CaPbLuTaO$_6$ (P2$_1$, no. 4)
functional: DFT (r2SCAN)
formation energy per atom: -3.0 eV atom⁻¹